DFT results

r2SCAN+rVV10 run on La2SnO5 (P21/c) finished: net magnetization = 0.00 μB per atom
DFT (r2SCAN) run on ZrTiGe₂N₅ (P6̄m2, no. 187) (remark: the magnetic order is undecided) finished: net magnetization = 0.00 μB per atom